DFT results

At the r2SCAN+rVV10 level, rock-salt LaS (space group Fm-3m) shows a mass per unit volume of 5.63 g cm⁻³, a cohesive energy per atom of 6.12 eV per atom and a N(E$_{F}$) of 0.574 per eV per atom. Measurements on it find a density of 5.75 g/cm³ (293 K) and a cohesive energy of 281.16 kcal/mol.
At the DFT (PBEsol) level, Tl$_{2}$Ru$_{2}$O$_{7}$ pyrochlore shows a mass per unit volume of 9.00 g cm⁻³, an energy relative to competing phases of 10 meV atom⁻¹ and a N(E$_{F}$) of 0.60 per eV per atom.
According to optB86b-vdW, CsLiO (space group P2$_{1}$/c, no. 14) has a mass per unit volume of 4.47 g cm⁻³ and an energy relative to competing phases of 22 meV atom⁻¹.
At the DFT (r2SCAN) level, CsAg$_{2}$Te$_{2}$ (space group Pnma, no. 62) shows a mass per unit volume of 6.21 g cm⁻³, an energy relative to competing phases of 58 meV atom⁻¹ and a N(E$_{F}$) of 0.59 per eV per atom.
At the DFT (r2SCAN) level, Ca$_{2}$As$_{2}$O$_{5}$ (space group Pnma, no. 62) shows a mass per unit volume of 3.88 g cm⁻³, an energy relative to competing phases of -55 meV atom⁻¹ and a cohesive energy per atom of 5.04 eV per atom.
At the r2SCANh level, Cu$_{16}$ZnGa$_{6}$SnB$_{8}$S$_{32}$ (space group P-4, no. 81) shows a mass per unit volume of 4.32 g cm⁻³.
According to DFT (r2SCAN), Mg$_{23}$ZnSb$_{4}$As$_{4}$N$_{8}$ (space group P4/mmm, no. 123) has a mass per unit volume of 4.06 g cm⁻³, an energy relative to competing phases of 16 meV atom⁻¹ and a cohesive energy per atom of 3.31 eV per atom.
According to DFT (r2SCAN), Pd$_{3}$Sn$_{2}$S$_{2}$ (space group R-3m, no. 166) has a mass per unit volume of 7.54 g cm⁻³, an energy relative to competing phases of 88 meV atom⁻¹ and a N(E$_{F}$) of 0.37 per eV per atom.
At the r2SCANh level, Zn$_{16}$ReP$_{7}$N$_{24}$ (space group P1, no. 1) (non-spin-polarized) shows a mass per unit volume of 5.80 g cm⁻³.
According to r2SCAN+rVV10, Cu$_{4}$Mg$_{3}$TeO$_{8}$ (space group R-3m, no. 166) has a mass per unit volume of 5.20 g cm⁻³, an energy relative to competing phases of 81 meV atom⁻¹ and a cohesive energy per atom of 4.57 eV per atom.
According to r2SCAN+rVV10, RbGaTe$_{2}$ (space group C2/c, no. 15) has a mass per unit volume of 4.62 g cm⁻³, an energy relative to competing phases of -59 meV atom⁻¹ and a cohesive energy per atom of 3.07 eV per atom.
According to r2SCAN+rVV10, Cs7Ga9S16 (space group P2) has a mass per unit volume of 3.62 g cm⁻³, an energy relative to competing phases of 68 meV atom⁻¹ and a cohesive energy per atom of 3.71 eV per atom.
According to DFT (r2SCAN), Cs$_{2}$Sc$_{6}$Se$_{9}$ (space group P-31m, no. 162) has a mass per unit volume of 4.46 g cm⁻³, an energy relative to competing phases of 4 meV atom⁻¹, a cohesive energy per atom of 4.74 eV per atom and a N(E$_{F}$) of 0.33 per eV per atom.
At the DFT (r2SCAN) level, Ta$_{2}$NiAl$_{3}$ (space group R-3m, no. 166) shows a mass per unit volume of 9.50 g cm⁻³, an energy relative to competing phases of 11 meV atom⁻¹, a cohesive energy per atom of 5.74 eV per atom and a N(E$_{F}$) of 0.47 per eV per atom.
According to DFT (r2SCAN), YZrAs$_{2}$ (space group Fd-3m, no. 227) has a mass per unit volume of 6.16 g cm⁻³, an energy relative to competing phases of 26 meV atom⁻¹, a cohesive energy per atom of 5.44 eV per atom and a N(E$_{F}$) of 0.41 per eV per atom.
At the DFT (r2SCAN) level, AgBiO$_{3}$ (space group Pnn2, no. 34) shows a mass per unit volume of 7.91 g cm⁻³, an energy relative to competing phases of 140 meV atom⁻¹ and a N(E$_{F}$) of 0.08 per eV per atom. Experiment gives AgBiO3 (ilmenite-type, R-3) a density of 8.18 g/cm³ (296 K, from unit cell, neutron powder diffraction).
According to DFT (r2SCAN), Y2Zr3Ta2C6 (space group R-3m) has a mass per unit volume of 7.99 g cm⁻³, a cohesive energy per atom of 7.47 eV per atom and a N(E$_{F}$) of 0.33 per eV per atom.
At the DFT (r2SCAN) level, CaYZnSbTe$_{2}$ (space group R-3m, no. 166) shows a mass per unit volume of 5.09 g cm⁻³, an energy relative to competing phases of 64 meV atom⁻¹ and a cohesive energy per atom of 3.69 eV per atom.
According to DFT (r2SCAN), Zn$_{4}$Ti$_{3}$Ge$_{3}$O$_{16}$ (space group R32, no. 155) has a mass per unit volume of 5.11 g cm⁻³, an energy relative to competing phases of 16 meV atom⁻¹ and a cohesive energy per atom of 5.25 eV per atom.
According to DFT (r2SCAN), Li$_{2}$Pt$_{2}$Ti$_{2}$O$_{9}$ (space group P-3c1, no. 165) has a mass per unit volume of 6.83 g cm⁻³, an energy relative to competing phases of 29 meV atom⁻¹ and a cohesive energy per atom of 5.33 eV per atom.
According to r2SCAN+rVV10, Ba$_{2}$Mg$_{2}$CuP$_{3}$ (space group P6$_{3}$/mmc, no. 194) has a mass per unit volume of 4.12 g cm⁻³, an energy relative to competing phases of 8 meV atom⁻¹ and a cohesive energy per atom of 3.89 eV per atom.
According to DFT (r2SCAN), LaOI (space group I4/mmm) has a mass per unit volume of 5.01 g cm⁻³, an energy relative to competing phases of 9 meV atom⁻¹ and a cohesive energy per atom of 5.74 eV per atom.
At the DFT (r2SCAN) level, MoO$_{3}$ (space group Pmc2$_{1}$, no. 26) shows a mass per unit volume of 4.38 g cm⁻³, an energy relative to competing phases of 15 meV atom⁻¹ and a cohesive energy per atom of 5.59 eV per atom. In the lab, MoO3 (Pnma) shows a density of 4.69 g/cm³ (298 K). In the lab, MoO3 (orthorhombic, Pnma) shows a cohesive energy of 2136 kJ/mol, or 5.535 eV per atom (atomization energy at 0 K).
At the DFT (r2SCAN) level, TaS$_{2}$ (space group P6$_{3}$/mmc, no. 194) (non-spin-polarized) shows a mass per unit volume of 6.66 g cm⁻³, a cohesive energy per atom of 5.82 eV per atom and a N(E$_{F}$) of 0.769 per eV per atom. In experiments on TaS2 (hexagonal, P63/mmc), the density is 6.86 g/cm³. In experiments on TaS2 (phase not stated), the cohesive energy is 5.87 eV per atom.